Computed values

Q: What does DFT-HSE06 give for W_Nb (site 2 of 2) in Ti2Si3Nb2C7 (Cm, #8) (1/6 substitution)?
A: The electronic DOS in a window of about ±0.4 eV centered on the Fermi energy is 0.230 states/eV per atom.